Simulation summary

a test of r²SCAN's magnetic order (no splitting calculated) run on NiMnS₄ (P2₁/c) finished: average altermagnetic splitting ⟨ΔE⟩ from HSE06 = 0.000 eV
a test of r²SCAN+U+rVV10's magnetic order (no splitting calculated) run on vanadium tetrafluoride (VF₄) (I4₁md) finished: average altermagnetic splitting ⟨ΔE⟩ from HSE06 = 0.000 eV